HSE06 gives a (0 1 0)-oriented surface of Sc$_7$Co$_2$S$_2$ [Imm2] (13.5 Å thick film) a theoretical band gap of 0.0 eV.
PBEsol gives a (0 1 0)-oriented surface of HfNb$_2$MoC$_4$ [C2/m] (4.7 Å thick film) an E$_{vac}$ − E$_F$ of 4.1 eV.
PET-OMAD-S (machine-learned potential) predicts that V2W6Sn [Immm] has a K$_0$ of 242 GPa.
HSE06 predicts that the (11-20) surface of BiGaO3 [R-3] (7.8 Å film) has an electron affinity (EA) of 2.6 eV.
LDA gives ordered Ag$_2$Cd$_{0.5}$Hg$_{0.5}$SiSeTe$_3$ [Cm] (remark: doubtful: it includes the strain energy of another functional's geometry) a formation energy referenced to the P1 phases of Ag$_2$CdSiSeTe$_3$ and Ag$_2$HgSiSeTe$_3$ of -0.701 meV per atom.
LDA gives a (0 1 0)-oriented surface of Sc$_6$ZnAl$_5$ [Cmmm] (7.1 Å thick film) an E$_{vac}$ − E$_F$ of 4.3 eV.
r²SCAN predicts that a (0 1 0)-oriented surface of La$_5$RuSn$_2$ [Pbam] (6.2 Å thick film) has a surface energy per unit area of 0.9 J/m^2.
SCAN predicts that a (10$\bar{1}$0)-oriented surface of CsH [P6$_3$/mmc] (18.6 Å thick film) (remark: doubtful) has a theoretical direct gap E$_g$,dir of 2.076 eV. Measurements on CsH (Fm-3m) find a band gap of 4.4 eV (at zero pressure).
r²SCAN predicts that a freestanding sheet of GeP [R3m] (number of layers: 1) has an IP of 6.0 eV.
r²SCAN predicts that a neutral manganese antisite on the titanium site in InMnTiS$_3$ [Cmcm] (36-atom supercell, elemental reference states) (remark: not the ground state; doubtful) has an E$_f$ of 1.9 eV.
r²SCAN+SOC gives selenium replacing sulfur (5-fold site) in ordered Sn$_{0.25}$Ge$_{0.75}$S$_{0.5}$Te$_{0.5}$ [Pm] (1 out of 8) (remark: doubtful: it includes the strain energy of another functional's geometry) a substitution energy of 0.0 eV.
vdW-DF3-opt2 predicts that a (0 0 1)-oriented surface of Y$_2$Te$_3$ [Fddd] (12.9 Å thick film) has an electron affinity (EA) of 4.1 eV.
HISS+SOC gives a (0001) slab of hexagonal Mo$_{3}$RbSe$_{3}$ [P6$_{3}$/m, no. 176] (8.9 Å thin film) an IP of 4.8 eV.
LDA gives Ba$_2$LaRh [P4/nmm] (remark: doubtful: it includes the strain energy of another functional's geometry) a formation energy of -0.3 eV atom⁻¹.
PET-OMat-S (machine-learned potential) predicts that a neutral copper vacancy (next to 2 Cu) in La$_3$PdCu$_3$ [Imm2] (35-atom supercell, elemental reference states) has an E$_f$ of 0.8 eV.
PBEsol gives RbAuHgS$_2$ [P$\bar{1}$] an a-axis length of 5.728 Å, a cell parameter along the b axis of 6.899 Å and a cell parameter along the c axis of 7.252 Å.
HSE06 gives vanadium replacing manganese in TiMo$_2$Mn [F$\bar{4}$3m] (1 out of 8) an electronic density of states near the Fermi level (within about 0.4 eV) of 0.597 states/eV per atom.
r²SCAN predicts that nickel replacing cobalt (site 2 of 2) in Co$_6$HfZr$_2$Si$_6$ [I4/mmm] (x_Ni = 8.33%) has an electronic density of states near the Fermi level (within about 0.4 eV) of 0.477 states/eV per atom, a near-E$_F$ spin polarization of 1.18 %, a M$_{tot}$ per cell of 0.819 μB and a largest on-site spin moment of 0.474 μB.
r²SCAN gives copper replacing chromium in WCr$_4$Ga [F$\bar{4}$3m] (1 out of 16) an a-axis length of 6.719 Å, a mean distance between the dopant and its 6 nearest neighbours of 2.415 Å and a change in cell volume per atom of 0.145 %.
HSE12 gives a sheet of α-ZrI2 [P21/m] (1 layer) a theoretical direct gap E$_g$,dir of 0.983 eV. In experiments on bulk ZrI2 (α (β-MoTe2 type), P21/m), the band gap is 0.1 eV (approximate, electrical).
r²SCAN gives Zn substituting for Ni in Zr2Pt3NiSi4 [P-4m2] (1 in 4) a substitution energy of 0.9 eV.
HSE06 predicts that Hf$_5$Ru$_6$Sn [Immm] has an electronic density of states near the Fermi level (within about 0.4 eV) of 0.063 states/eV per atom.
AM05 gives antimony replacing silicon in Ba$_3$SiO$_5$ [P$\bar{4}$3m] (1 out of 4) a M$_{tot}$ per cell of 1 μB and a largest on-site spin moment of 0.195 μB.
PBEsol predicts that a neutral N vacancy (site 4 of 4) in Zr8CN7 [P4/mmm] (32-atom cell) has an electronic density of states near the Fermi level (within about 0.4 eV) of 0.328 states/eV per atom.
r²SCAN+rVV10 predicts that a (1 0 1)-oriented surface of Ca$_4$Mg [I4/m] (11.1 Å thick film) has an E$_{vac}$ − E$_F$ of 2.8 eV.
PET-OMat-S (machine-learned potential) gives silver replacing magnesium in MgPtCu$_4$ [F$\bar{4}$3m] (1 out of 4) a substitution energy of 1.1 eV.
HSE06 gives cadmium replacing zirconium in Zr$_3$Zn$_3$N [Fd$\bar{3}$m] (1 out of 12) an electronic density of states near the Fermi level (within about 0.4 eV) of 0.460 states/eV per atom.
HSE06 gives the (110) surface of Ti3Ta2Ru4Co [P4mm] (4.3 Å film) an electronic density of states near the Fermi level (within about 0.2 eV) of 0.626 states/eV per atom.
PBEsol gives Pd$_6$AgBi [P4/mmm] an electronic density of states near the Fermi level (within about 0.4 eV) of 0.784 states/eV per atom.
PBEsol gives a (1 1 0)-oriented surface of Rh$_2$AgZn$_3$ [P4/mmm] (8.6 Å thick film) a surface energy per unit area of 1.6 J/m^2.
mBEEF predicts that CaTi$_2$Ir$_3$ [P4/mmm] has a theoretical band gap of 0.0 eV.
PBEsol gives a (010) film of SrAg2In5 (about 12 Å thick (on the ordered crystal's own axes), with Ga for the outermost In) an E$_{vac}$ − E$_F$ of 4.1 eV.